Simulation summary

DFT-r2SCAN gives SnTaNbO6 (Cm, No. 8) a mean distance from O to its nearest neighbour of 1.889 Å.
HSE06+D3 gives LiH3SO (C2/m, No. 12) a mean distance from O to its nearest neighbour of 0.963 Å and a mean distance from S to its nearest neighbour of 1.392 Å.
rVV10 gives Ag2N2C2SO (Pm, No. 6) a mean distance from O to its nearest neighbour of 1.195 Å and a mean distance from S to its nearest neighbour of 1.605 Å.